At the r2SCAN level, cubic KTaO3 (space group Pm-3m, #221) (cubic perovskite, uniaxial tensile stress along [110], all other stress components zero) (remark: run without spin, though a magnetic state lies lower at the highest stress; past the first instability in r2SCAN) shows a volume change (at 30% tensile strain) of 20.6 %, a volume change (at 32.5% tensile strain) of 22.9 %, a volume change (at 35% tensile strain) of 25.2 %, a volume change (at 37.5% tensile strain) of 27.4 %, a volume change (at 40% tensile strain) of 29.8 % and a volume change (at 42.5% tensile strain) of 31.8 %.